Formula	Symmetry	Functional	Magnitude of the lattice energy [kJ mol⁻¹]
C6N4S2Cl2	P21/c	r²SCAN+rVV10	118.5
N3S3F3	R-3	r²SCAN+D3	75.1